Calculated properties

formula, symmetry, case, method, "closest hydrogen–tantalum distance, charge state +1 [Å]", displacement of H from the lattice site in charge state +1 [Å], "closest hydrogen–tantalum distance, charge state 0 [Å]", displacement of H from the lattice site in charge state 0 [Å]
B-Ta2O5, C2/c, "H on O's site, on the 8f site with 2 Ta neighbours at a mean 1.92 Å", DD-RSH-CAM, 1.95, 0.11, 1.91, 0.09